Within rev-vdW-DF2, the dissociation of SiH2N(C(CH3)(NCH3))(CH3)* into SiHN(C(CH3)(NCH3))(CH3)* and H* on Co/Si-terminated CoSi2(110) is found to have a silicon-hydrogen distance in the activated complex (bond being broken) of 2.25 Å, an imaginary frequency of the transition state (magnitude, rigid slab) of 411 cm^-1, a net QTAIM charge on the adsorbate in the transition state of -1.08 e and a ΔZPE‡ (forward) of -0.06 eV.
the transfer of one hydrogen atom from SiH3N(CH3)2* to the surface, leaving SiH2N(CH3)2*, on NiSi(111) (Ni/Si-terminated, 8.6 preadsorbed CO/nm²) (1.16 nm² cell) was studied in rev-vdW-DF2 (remark: the barrier may be too high, as the path starts above the reactants' lowest state; the surface itself rearranges; the layer rearranges into a higher form than its reference, and a lower one may exist), where its silicon-hydrogen distance in the activated complex (bond being broken) equals 2.00 Å, its imaginary frequency of the transition state (magnitude, rigid slab) equals 668 cm^-1, its net QTAIM charge on the adsorbate in the transition state equals 0.04 e and its ΔZPE‡ (forward) equals -0.06 eV.
Si3H8* → SiH3SiHSiH3* + H* on Co/Si-terminated CoSi(100) with 1.9 (EtCp) per nm² already adsorbed (1.56 nm² cell) was studied in rev-vdW-DF2 (remark: the barrier may be too high, as the path starts above the reactants' lowest state), where its silicon-hydrogen distance in the activated complex (bond being broken) equals 2.78 Å, its imaginary frequency of the transition state (magnitude, rigid slab) equals 443 cm^-1, its net QTAIM charge on the adsorbate in the transition state equals -0.30 e and its ΔZPE‡ (forward) equals -0.08 eV.